formula  space group  method  remark  result
P4/nmm BaHI(001)/C2/c Ta2O5(110) stack  -  r2SCAN+rVV10  -  W_sep 0.317 J m⁻²; minimum distance across the interface d_min 2.99 Å; interfacial dipole -0.744 eV
interface of GaAs0.1875Sb0.8125 with GaP0.5625Sb0.4375, pseudomorphic on In0.9375Ga0.0625P(110)  -  HSE06 + spin-orbit coupling  -  CBO (second layer − the first layer) -0.0976 eV; VBO (first layer − the second layer) 0.476 eV; calculated bandgap of the first layer 0.575 eV; calculated bandgap of the second layer 0.954 eV
Fd-3m NdPt2(110)/F-43m ZnSe(110) stack  -  r2SCAN+rVV10  this method failed a lab check: work of separation  W_sep 1.57 J m⁻²
P4/nmm CaHCl(001) deposited on C2/m Ga2O3(100)  -  r2SCAN+rVV10 with HSE06 band edges  -  VBO (film − the substrate) 0.566 eV; CBO (film − the substrate) 1.32 eV
P-3m1 SrMg2Sb2(10-11) deposited on P6_3mc InN(10-10)  -  r2SCAN+rVV10 with HSE06 band edges  -  VBO (film − the substrate) 1.12 eV; CBO (film − the substrate) 1.73 eV
I4/mmm Sr2ZnN2(001) deposited on Fm-3m NaCl(100), coincidence cell 2  -  r2SCAN+rVV10 with HSE06 band edges  -  VBO (film − the substrate) 4.69 eV; CBO (film − the substrate) -0.380 eV
hexagonal Mn5Y12C15  P-62m  r²SCAN  -  r2SCAN work of adhesion to Al(111) 1.79 J m⁻²
P2/c GdTaO4(001) on Pnma CaZrO3(100)  -  r2SCAN+rVV10  -  W_sep 1.96 J m⁻²; minimum distance across the interface d_min 2.16 Å; interfacial dipole 0.876 eV